{"formula": "pristine rhodium (111) substrate", "case": "surface Rh atom (bonded to 9 Rh, and to C of the adsorbate; 0.2 Å above the adsorbate-free surface's top heavy atom) beside intact adsorbed acetylacetone (enol), surface coverage 1.01 nm⁻²", "xc": "r2SCAN on r2SCAN+rVV10 geometries", "Bader effective charge of rhodium in the ground state [e]": 0.03, "net Bader charge of the core-ionized rhodium atom, core-hole charge included [e]": -0.09}